Calculated properties

r²SCAN gives V₈Au (space group #139) a volume of 14 Å³/atom.